Calculated properties

Within r2SCAN meta-GGA, monoclinic Zn₃Co₂Y₄ (#10) is found to have an incompressibility of 65 GPa.
Within r2SCAN meta-GGA, tetragonal Zn₄Ba₉N (#87) is found to have an incompressibility of 17 GPa.
Within r2SCAN+U, CaV(BO3)2 (P-1) is found to have an incompressibility of 133 GPa.
monoclinic VTi₅C₃ (#12) was studied in r2SCAN meta-GGA, where its incompressibility equals 203 GPa.